{"formula": "a-InGaZnO4", "case": "reaction Ga-O + H2O → Ga-OH + H-O of one molecule with one Ga-O bond, one representative site: d(Ga–O) = 1.84 Å, attacked Ga neighbors 4 O, leaving O neighbors 2 Ga + 1 Zn, ∠Ga–O–X = 118°, 122° from this bond", "xc": "r2SCAN+rVV10", "remark": "a learned potential made the glass; the attacked bond doesn't fully break", "calculated gamma-point energy gap of the simulation cell at the TS geometry [eV]": 1.30, "calculated HOMO–LUMO gap of the product cell at Γ [eV]": 1.25}
{"formula": "c-silicon", "case": "In–S complex (In_Si–S_Si), charge 0, spin 1/2, about C3v symmetry, nucleus: Si with 4 Si at 2.35 to 2.36 Å, 3.86 Å from the atom with the most spin, mean of 3 alike", "xc": "r2SCAN on HSE06 geometries", "remark": "probably depends on the cell's size; the isotropic part lacks core polarization", "isotropic ²⁹Si hyperfine parameter A_iso [MHz]": -13.9, "anisotropic part b of the silicon-29 hyperfine interaction (where A∥ = a + 2b) [MHz]": -0.74}
{"formula": "amorphous 4:1:1 indium-gallium-zinc oxide", "case": "O atom (bonded to 2 In and 1 Zn; 3.27 Å from the defect) at an O vacancy (charge +2; the missing O was bonded to 3 In; nearest metals In at 2.3 Å, In at 2.5 Å, In at 2.8 Å, In at 3.0 Å and In at 3.1 Å)", "xc": "r²SCAN", "remark": "such values missed their lab check; a learned potential made the glass", "¹⁷O quadrupole coupling constant (C_Q) [MHz]": 4.29, "asymmetry η_Q of the quadrupole coupling tensor": 0.47}
{"formula": "Si0.5Ge0.5(100)-(2×1):H, one H per dimer atom, with an Cl areal density of 1.6 nm⁻² replacing H", "case": "recoil ejection of Cl from the surface, topmost Cl, bonded to 1 surface Si atom, initial velocity along the outward normal, 1.22 nm² supercell, T = 0 K", "xc": "HSE06 on r2SCAN geometries", "remark": "not checked against measurements", "ΔE for removal of neutral Cl to infinity (all atoms frozen) [eV]": 4.18}
{"formula": "bare (0001) surface of α-Al2O3", "case": "etch step COF2(g) → COF (on 1 Al and 1 O) + F (on 1 Al), with the surface's Al-Al, Al-O and Al-O parted (COF2 breaking its C-F bond), 1.37 nm² surface cell", "xc": "transition-state theory on rev-vdW-DF2//r2SCAN+rVV10", "remark": "not checked against measurements; a higher saddle may lie on the way; a lower path may exist", "log base 10 of the number of barrier crossings per second per open site from the gas at 250 °C and 1 Torr": 4.6, "log base 10 of the number of barrier crossings per second per open site from the gas at 600 °C and 1 Torr": 3.3, "log10 of the elementary-step rate constant in s⁻¹ from the adsorbed state at T = 25 °C": 6.7, "log10 of the elementary-step rate constant in s⁻¹ from the adsorbed state at T = 250 °C": 9.1, "log10 of the elementary-step rate constant in s⁻¹ from the adsorbed state at T = 600 °C": 10.4}
{"formula": "reaction Ru(EtCp)2* + H* → Ru(EtCp)* + EtCpH* on Ru(10-11)", "case": "EtCpH: 1-ethylcyclopentadiene", "xc": "rev-vdW-DF2", "remark": "this method puts whole depositions too far uphill", "reaction energy with each species adsorbed separately [eV]": -2.36}
{"formula": "reaction CO2* → CO* + O* on Ni-terminated δ-Ni2Si(100) (axes b < a < c) precovered with 5.7 CO per nm²", "case": "surface cell area 1.05 nm²", "xc": "optB88-vdW//rev-vdW-DF2", "remark": "the same calculation in rev-vdW-DF2 missed its lab check on clean surfaces' barriers; the layer rearranges into a higher form than its reference, and a lower one may exist; it binds differently on the clean surface", "transition-state energy relative to that on the clean surface, both referenced to the gas phase [eV]": 0.30}
{"formula": "the gas-phase protolysis Pt(CH3)2(CO)2 + CH3OH → Pt(CH3O)(CH3)(CO)2 + CH4", "xc": "PBE0-D3(BJ)//ωB97X-D3(BJ)", "remark": "the same calculation in ωB97M-V missed its lab check on transition metals' reaction enthalpies", "enthalpy of reaction at 298 K [kJ/mol]": -12.3}